transition-state theory on RPBE//r²SCAN+rVV10 run on hydroxylated α-cristobalite SiO2(101) (single silanols, 4.9 OH/nm²), reaction O-InMe2* + H2O2 → O-InMe(OMe)* + H2O (oxidant's insertion; following O-H* + InMe3 → O-InMe2* + CH4; the grafted In is bonded to one O and one OH of the surface), slab area 1.63 nm² per cell (remark: not checked against measurements; a higher saddle may lie on the way; other bonds change too) finished: log10 of the rate constant of crossing the barrier in s⁻¹ (from the adsorbed state, 300 °C) = 5.8, log10 of the rate constant of crossing the barrier in s⁻¹ (from the adsorbed state, 400 °C) = 7.0
transition-state theory on HSE06-D3(BJ)//r²SCAN+rVV10 run on clean β-Si3N4(0001) surface, etch step *NH2 + *NH → *N + NH3(g) (NH3 forming from NH2 and a neighbouring NH; once the site has reacted with 3 HBr), supercell cross-section 1.50 nm² (remark: not checked against measurements; the initial surface may have a lower form; the products lie above the transition state; the surface is metastable, as it has a lower form) finished: log10 of the rate constant of crossing the barrier in s⁻¹ (25 °C) = -3.5, log10 of the rate constant of crossing the barrier in s⁻¹ (250 °C) = 3.7, log10 of the rate constant of crossing the barrier in s⁻¹ (600 °C) = 7.5
transition-state theory on HSE06-D3(BJ)//r²SCAN+rVV10 with a CCSD(T) cluster correction run on (110) surface of silicon with every outermost atom terminated by a single hydrogen atom, etch step (*Si)SiCl3 → *SiCl + SiCl2(g) (SiCl2 leaving; once the site has reacted with 2 HCl), supercell cross-section 1.25 nm² (remark: r2SCAN+rVV10 missed its lab check on barriers; a higher saddle may lie on the way; a lower path may exist; other bonds change too) finished: log10 of the rate constant of crossing the barrier in s⁻¹ (25 °C) = 0.2, log10 of the rate constant of crossing the barrier in s⁻¹ (250 °C) = 5.6, log10 of the rate constant of crossing the barrier in s⁻¹ (600 °C) = 8.4
transition-state theory on ωB97M-V//r²SCAN+rVV10 run on otherwise H-passivated Ge(001)-2×1 surface, reaction SiH2Cl* + H* → SiH2* + HCl(g) (elimination from an adsorbed fragment; the group's Cl leaves with the other site's H) at the two atoms of one dimer (Ge-SiH2Cl and Ge-H), periodic surface cell, 2.56 nm² (remark: not checked against measurements; a lower path may exist) finished: log10 of the rate constant of crossing the barrier in s⁻¹ (from the start of the path, 300 °C) = -12.0, log10 of the rate constant of crossing the barrier in s⁻¹ (from the start of the path, 400 °C) = -8.2, log10 of the rate constant of crossing the barrier in s⁻¹ (from the start of the path, 500 °C) = -5.4